manganese disulfide (No. 166), 2D sheet, layer count 2 by LDA => N(E) within ~0.2 eV of EF 0.528 states/eV per atom, degree of spin polarisation around EF -21.32 %, largest local spin magnetic moment μ_spin 2.331 μB, E_MCA (positive: easy axis, negative: easy plane) -0.075 meV/atom, MAE per unit area of the film (positive for easy axis) -0.843 mJ/m², atomic orbital magnetic moment (most magnetic element) 0.001 μB
Co12W2NbTa (No. 42) by r²SCAN (remark: doubtful) => heat of formation 0.03 eV/atom
Fe2ZrSr3O9 (No. 164) by PBEsol+DMFT => largest long-lived d-shell local moment in the paramagnetic state 3.794 μB, largest equal-time local magnetic moment of any d shell 3.950 μB
CsCl-type cobalt aluminide, substitutional molybdenum impurity at the cobalt site, 1/16 substitution by LDA (VWN) => N(E) within ~0.4 eV of EF 0.541 states/eV per atom
MoTiV2S8 (No. 25) by LDA => N(E) within ~0.4 eV of EF 0.547 states/eV per atom, degree of spin polarisation around EF 9.92 %, largest local spin magnetic moment μ_spin 0.725 μB
Hg2CdTe3 (No. 25) by PBEsol => heat of formation -0.22 eV/atom
Zn2Hg2MgTe5 (No. 160) by AM05 (remark: doubtful: it includes the strain energy of another functional's geometry) => heat of formation -0.31 eV/atom
Ti3ZrSb2P2 (No. 156), neutral titanium monovacancy (site 2 of 3), 32-atom cell, chemical potentials of the pure elements by r²SCAN => energy of formation 3.10 eV
BaTeSe2 (No. 15) by PBEsol => bulk modulus B0 23 GPa
Ga3Pd2Ca3Ge (No. 189), (10-10)-oriented surface, 6.3-Å-thick slab by r²SCAN => average nearest-neighbour interatomic distance 2.725 Å, film thickness t from the outermost nuclear positions 5.013 Å, smallest interatomic separation 2.580 Å
RuCuBr6 (No. 12) by mBEEF => net magnetic moment μ 0.25 μB/atom
Zr3S2Se4 (C2/m) by sX-LDA => calculated minimum vertical band gap 0.890 eV, hole effective mass mh* harmonically averaged over directions 0.497 m_0
Ga2GeTe (No. 122), (110)-oriented surface, 16.8-Å-thick slab by r²SCAN => specific surface energy 0.61 J/m²
ZnNiPt2 (No. 139), (100)-oriented surface, 9.7-Å-thick slab by r²SCAN => specific surface energy 1.98 J/m²
AlGa2Te4 (No. 121) by r²SCAN (remark: doubtful: it relaxed to a cell whose proportions differ from the given one's by over 8%) => N(E) within ~0.4 eV of EF 0.320 states/eV per atom
Ti2Nb3N5 (I4/mmm), (110) surface, 8.6 Å film by BEEF-vdW => work function Φ 3.23 eV